First-principles data

Q: What does r²SCAN+rVV10 give for a surface In atom (bonded to 3 P, and to C of the adsorbate; level with the adsorbate-free surface's top heavy atom) beside the adsorbed product of the step ZnEt2 → ZnEt* + Et* on pristine InP (110) facet (coverage 0.68 × 10¹⁴ cm⁻²) (remark: the product may have lower forms)?
A: The In-P bond length (min) is 2.55 angstrom, the d_max(In–P) is 2.70 angstrom and the distance from surface In to the bonded C atom of the adsorbate is 2.19 angstrom.